DFT results

ωB97M-V//ωB97X-D3(BJ) run on gaseous CoH(cod), name: (1,5-cyclooctadiene)hydridocobalt (remark: the singlet is spin-contaminated, so the true gap may differ much; a ground state's spin is unsure) finished: electronic energy of the singlet state with respect to the triplet state = 0.51 eV